amorphous Si0.57C0.31N0.12 (ρ = 2.736 g/cm³); r2SCAN+rVV10 (remark: a learned potential made the glass; this method failed its lab check; its conductivities tend to be low); Allen-Feldman thermal conductivity at 300 K: 1.11 W/(m K); thermal diffusivity at 300 K: 0.554 mm²/s